First-principles data

Crystal  Symmetry  System  Method  ¹⁴N HFC principal value A_ii (lowest in magnitude) [MHz]  ¹⁴N principal hyperfine coupling constant (middle by magnitude) [MHz]  Principal ¹⁴N hyperfine coupling constant of largest magnitude [MHz]  Core-polarization contribution to the ¹⁴N isotropic hyperfine coupling constant [MHz]
BN  F-43m  N on B's site, charge -1, spin 1/2, about Cs symmetry, nucleus: N with 2 N at 1.43 Å, part of the defect, 1.9 Å from the atom with the most spin  HSE  272  278  331  -14.4
wurtzite AlN  -  Nᵢ–Y_Al complex, charge +2, spin 1/2, about C1 symmetry, nucleus: N with 4 Al at 1.82 to 1.91 Å, 3.33 Å from the atom with the most spin  HSE  3.69  3.72  8.55  -1.42